Computed values

Within PBE0-D3(BJ)//ωB97X-D3(BJ), the gas-phase ion-pair formation e⁻ + Zr(NCO)(OMe)3 → Zr(NCO)(OMe)2⁺ + OCH3⁻ + e⁻ (remark: not checked against measurements) is found to have a thermochemical threshold at 0 K of 9.69 eV.

Within r²SCAN+rVV10//rev-vdW-DF2, HCN adsorbed on Rh(111) (remark: the same calculation in rev-vdW-DF2 missed its lab check; the slab's lower magnetic state isn't used) is found to have an adsorption energy, with more negative values meaning stronger binding of -1.79 eV and a formation energy E_f with respect to gaseous CH4, NH3 and H2 of 1.79 eV.

Within r²SCAN, a Si dangling bond (backed by three Si, a model of the Pb1 centre) near the interface of Si(001)/SiO2 interface (0.7 Å into the Si from interface 2) (remark: one site in one model; shallow levels aren't counted) is found to have a stable charge state at the Si VBM of 0.00 e and an equilibrium charge state at E_F = E_C in Si of -1 e.

Within RPBE, Ge segregated at the Σ5 (310)[001] symmetric tilt grain boundary in fcc Cu (one solute atom per 0.81 nm²) (remark: only its sign in r2SCAN was checked against measurements) is found to have a change in Griffith work of interfacial separation per solute atom (Rice-Wang, negative if embrittling), solute at the energetically preferred site on either fracture surface of -0.44 eV.

Within binary-encounter-Bethe (BEB) theory on Hartree-Fock orbitals with an ωB97M-V threshold, gaseous BaO (name: barium monoxide) (remark: not checked against measurements; too low, as an outer core shell is left out) is found to have a maximum total EI cross section of 8.82 Å² and an E(σ_max) for electron-impact ionization of 52 eV.

Within HSE06, one H substituting for O in amorphous In-Ga-Zn oxide (In:Ga:Zn = 3:1:1) (Fermi level at the conduction band minimum, against ½O2 and ½H2) (remark: a learned potential made the glass; not checked against measurements; some of its traps are shallow in r2SCAN, and may ionise in a larger cell) is found to have a standard deviation of the formation energy over sites, charge state -1 of 0.66 eV.

Within a collision-limit estimate on PBE0-D3(BJ) with Lindemann falloff, the gas-phase reaction Al(N(CH3)2)Cl2 → AlCl2 + N(CH3)2 (remark: not checked against measurements) is found to have a log k upper limit (base 10, k in s⁻¹) at 300 °C and 100 Pa N2 of -13.8.

An O atom (neighbours Zn at 1.97 Å (which has 4 O), In at 2.13 Å (6 O), Ga at 2.15 Å (5 O), In at 2.21 Å (5 O)) in amorphous In-Ga-Zn oxide (In:Ga:Zn = 10:1:1) (defect-free, quenched sample 2, 1 eV broadening, energy scale calibrated to ZnO's measured peak) was studied in r²SCAN with half a core hole (remark: such values missed their lab check; a learned potential made the glass), where its X-ray absorption onset E_onset at the O K edge (0.25 Mb criterion) equals 531.55 eV, its center of gravity of the O K-edge absorption from 528 to 548 eV equals 538.53 eV, its E_peak (O K-edge XAS, peak 1 of 3) equals 534.0 eV, its E_peak (O K-edge XAS, 2nd of 3 peaks) equals 538.7 eV and its energy of the 3rd of 3 absorption maxima at the oxygen K edge equals 540.8 eV.

The reaction MoO2Cl* + H2 → MoHOCl(OH)* on AlN(0001), with NH2 on three in four of the top Al atoms and NH3 on the rest, carrying the product of N-H* + MoO2Cl2 → N-MoO2Cl* + HCl (1.00 nm² cell, gas at 10 Pa) was studied in transition-state theory on rev-vdW-DF2//r²SCAN+rVV10 (remark: not checked against measurements; the polar slab has an unscreened field; the precursor's own reaction is doubtful; the reference surface relaxed to a lower form; with estimated vibrations), where its common logarithm of the forward reaction rate coefficient (per second, from the adsorbed state) at 250 °C equals -6.4.

The initial uptake of Mo(CO)6 after the inhibitor butanal (100 Pa; a layer with a one-molecule gap in each cell wherever it stays) on clean Mo(110) vs. a-Si3N4, σ(NH2) = 4.3 nm⁻², σ(NH) = 4.3 nm⁻² (precursor at 10 Pa) was studied in transition-state theory on r²SCAN+rVV10 (no better than guessing on published processes) (remark: this method missed its lab check on sticking probabilities; first steps on ideal surfaces, not a film's selectivity; one patch of a glass that a learned potential made; the slab has a lower form; this approach missed its lab check on selectivity), where its log10(R_Mo(110)/R_Si3N4) for uptake at 150 °C equals -10.5, its log10(R_Mo(110)/R_Si3N4) for uptake at 250 °C equals -9.2 and its log10(R_Mo(110)/R_Si3N4) for uptake at 350 °C equals -8.2.

The band of the bend of OH bonded to Hf (one mode per cell) at the reacting site before the step OH* + CF3COOH → O2CCF3* + H2O on hydroxylated m-HfO2(-111) (2.3 terminal OH and 2.3 μ-OH per nm²) (1.3 nm² cell) was studied in r²SCAN+rVV10, where its share of the assigned vibration in the band equals 78 %.

ZnCl on Mo(110) was studied in rev-vdW-DF2 (remark: some starts fell apart, so it may be short-lived), where its Bader charge on the adsorbate (net) equals -0.46 e, its ΔΦ_ads at an area of 1.12 nm² per adsorbate equals -0.09 eV and its largest harmonic frequency of the adsorbed species equals 227 1/cm.

lone palladium adatom on suspended monolayer graphene with a single C vacancy whose 3 bordering atoms are all nitrogen substitutionals (at the transition state for passing through) was studied in r²SCAN+rVV10 (remark: the spin state depends on the k-mesh), where its Hirshfeld-partitioned spin magnetization on Pd equals 0.13 μ_B and its total magnetisation equals 1 μ_B.

Within optB88-vdW//rev-vdW-DF2, AlH(CH3)Cl(a) → Al(CH3)Cl(a) + H(a) on RhAl(110)-Al/Rh (remark: the same calculation in rev-vdW-DF2 missed its lab check) is found to have an activation energy from the adsorbed reactant of 0.05 eV and a transition-state level on the energy profile, with the gas-phase reactant as zero of -2.52 eV.

Within ωB97M-V//ωB97X-D3(BJ), gaseous RuOCl4 (name: tetrachlorooxoruthenium) is found to have a Cl 3p contribution to the hole orbital after ionisation without geometry relaxation of 100 % and a root-mean-square radius of the orbital emptied on vertical ionisation of 2.4 Å.

Within HSE06//r²SCAN+rVV10, the originally adsorbate-free (111) facet of bixbyite In2O3 after an uptake of 0.6 HCl per nm² (1.78 nm² cell) is found to have a valence band maximum of the slab relative to vacuum of -7.17 eV and a vacuum-aligned CBM energy of the slab of -4.76 eV.

Within a collision-limit estimate on ωB97M(2)//PBE0-D3(BJ), the gas-phase reaction Al(EtCp)3 → Al(EtCp)2 + EtCp (remark: not checked against measurements) is found to have a log10 k_∞ (s⁻¹), upper bound, 200 °C of -9.4, a log10 k_∞ (s⁻¹), upper bound, 300 °C of -4.0 and a log10 k_∞ (s⁻¹), upper bound, 400 °C of -0.3.

Within LAK + Landauer transport, the a fault with a vector of about [0.59 -0.59 0.59], which began as the antiphase boundary on (1 2 1) with displacement vector 1/2[1 -1 1] in CsCl-type RuAl (remark: the same calculation in r2SCAN missed its lab check on pure metals' clean boundaries; it slid to another displacement vector as it relaxed) is found to have a specific resistance (resistance × area) of 1.27 fΩ m², a mean electron reflection probability of 63.4 % and a conductance per area from the Landauer formula of 0.4979 ×10¹⁵ S/m².

gaseous CuF(dmap)⁻ (singlet, anion of: (1-dimethylamino-2-propoxo)fluorocopper) was studied in ωB97X-D3(BJ), where its zero-point vibrational energy equals 4.683 eV.

The reaction O-H* + MoO2Cl2 → O-MoO2Cl* + HCl at a full inhibitor layer of butyl(dimethylamino)dimethylsilane (bound by SiMe2(nBu)(NMe2) + H* → SiC6H15* + C2H7N; 2.1 per nm²) on amorphous SiO2 film surface with an areal OH density of 4.1/nm² (1.45 nm² cell, gas at 10 Pa) was studied in transition-state theory on rev-vdW-DF2//r²SCAN+rVV10 (remark: not checked against measurements; one patch of a glass that a learned potential made; the slab has a lower form; with estimated vibrations), where its lg(r_net / s⁻¹) per site, competing pathways excluded, T = 250 °C equals -5.5, its lg(r_net / s⁻¹) per site, competing pathways excluded, T = 400 °C equals -4.3 and its lg(r_net / s⁻¹) per site, competing pathways excluded, T = 550 °C equals -3.5.

The pure edge threading dislocation with b = 1/3⟨11-20⟩ in gallium nitride (GaN) (No. 186) (Burgers vector 1/3⟨11-20⟩, line along [0001], glide plane (1-100), core structure: 5/7 ring, dipole array with cores 17 Å apart) was studied in r²SCAN (remark: the same calculation in HSE06 missed its lab check), where its energy of the highest occupied state above the bulk valence band maximum, for a bulk band gap of 2.37 eV equals 1.14 eV and its lowest unoccupied level relative to the bulk VBM (bulk band gap 2.37 eV) equals 2.21 eV.

H2 adsorbed on amorphous WO3 with 4.1 OH per nm² (a model of tungsten's native oxide), carrying the product of Mo(CO)6 → Mo(CO)5* + CO (1.46 nm² cell) was studied in r²SCAN+rVV10 (remark: one patch of a glass that a learned potential made; the precursor's own reaction is doubtful), where its interatomic distance of the closest molecule–surface hydrogen–hydrogen pair equals 2.43 Å and its Bader charge of the adsorbate equals 0.01 e.

Ge on Nb's site in ferroelectric LiNbO3 (R3c) (with the pure elements as reservoirs) was studied in r²SCAN with HSE06 band edges (remark: not checked against measurements), where its E_form (E_F at midgap) equals 5.44 eV and its most stable charge state with the Fermi level at midgap equals -1 e.

An O atom (neighbours Zn at 1.86 Å (which has 3 O), Ga at 1.94 Å (6 O), Zn at 1.97 Å (4 O); 2.3 Å from the defect) at interstitial H (charge 0; as H on metal; nearest metals Zn at 1.7 Å, Zn at 2.6 Å, Ga at 2.9 Å, Ga at 3.2 Å and Zn at 3.3 Å) in amorphous In-Ga-Zn-O (In:Ga:Zn = 1:2:1) was studied in LAK on r²SCAN geometries (remark: a learned potential made the glass; the structure isn't a minimum in HSE06; this form is never the stable one in HSE06), where its integrated s spin density within the atom's PAW sphere equals 0.008 electrons and its atomic p spin population (PAW sphere) equals 0.233 electrons.

the gas-phase oxidative-addition pathway from Pt(CH3)2 + H2O to PtH(CH3)2(OH) was studied in PBE0-D3(BJ)//ωB97X-D3(BJ) (remark: the same calculation in ωB97M-V missed its lab check on activation energies), where its enthalpy of the singlet transition state relative to the separated reactants at 298 K equals 68.9 kJ mol⁻¹.

The reaction B2H6(g) → BH3* + BH3(g) (dissociative adsorption; one BH3 stays on the Ga atom) at the two atoms of one dimer (bare Si and bare Ga) on otherwise H-saturated Si(001)(2×1) (2.36 nm² cell) was studied in r²SCAN+rVV10 (remark: this method missed its lab check on barriers; the products lie above the transition state; the saddle covers only part of the step), where its E_a from the adsorbed state equals 0.34 eV, its apparent activation energy (TS relative to the separated reactants) equals -0.03 eV and its energetic span δE, max(E_j − E_i) with state j after state i, desorption included equals 0.75 eV.

Within HSE06 (relaxed in HSE06), interstitial O in amorphous Ga-Zn oxide (Ga:Zn = 5:1) (at a site where it rests at charge 0 as a peroxide ion, with O bonded to Ga at 1.82 Å, and O bonded to Zn at 1.92 Å, Ga at 1.92 Å) (remark: a learned potential made the glass; not checked against measurements, and a related check on crystals missed; one site in one model) is found to have a defect correlation energy U_eff of -0.27 eV.

The band of the antisymmetric Si-O stretch of O bonded to two Si (one mode per cell) at the reacting site after the step O-H* + SiMe3(NMe2) → O-SiMe3* + HNMe2 on Si(100)-(2×1), with one OH and one H on each dimer, and every OH on the same side of the row (1.2 nm² cell) was studied in rev-vdW-DF2 (remark: the product may have lower forms), where its ν̃_harm equals 984 1/cm.

The reaction SiHCl3(g) → SiHCl2* + Cl* (dissociative adsorption; SiHCl2 goes to the Ge atom and Cl to the Si atom) at the two atoms of one dimer (bare Ge and bare Si) on otherwise H-saturated Ge(001)(2×1) (2.56 nm² cell) was studied in HSE06-D3(BJ)//r²SCAN+rVV10 with a ωB97M-V cluster correction (remark: not checked against measurements), where its ΔE_ads before reaction (negative if bound) equals -0.60 eV and its energy change on going from the separated reactants to the product equals -2.27 eV.

the antipolar Pbca phase of Hf0.5Zr0.5O2 with 25% Ge substitution on the cation sublattice (stress-free, one quasi-random Hf12Zr12Ge8O64 cell) was studied in r²SCAN+rVV10, where its crystal volume per cation-sublattice site equals 32.52 Å³.

A15 RhNb3 (r2SCAN structure) was studied in r²SCAN, where its ρλ at constant λ equals 14.8 ×10⁻¹⁶ Ω m².

Within CCSD(T)//ωB97X-D3(BJ), the gas-phase dissociative ionization e⁻ + 1-C6H12 → CH2CHCH2CH2CH2 + CH3⁺ + 2 e⁻ (parent molecule: 1-hexene) is found to have a thermochemical threshold at 0 K of 13.57 eV.